Calculated properties

non-crystalline Al2O3 carrying 7.2 OH per nm² of surface, surface Al atom (bonded to 5 O, and to O of the adsorbate; 2.0 Å below the adsorbate-free surface's top heavy atom) beside intact adsorbed SiMe3(OH), adsorption density 0.90 nm⁻² by r2SCAN on r2SCAN+rVV10 geometries (remark: one small patch, and a learned potential made the glass; the surface is metastable, as it has a lower form) → net Bader charge of the aluminum atom in the ground state 2.53 e, Bader charge of Al with the core hole (hole charge included) 2.98 e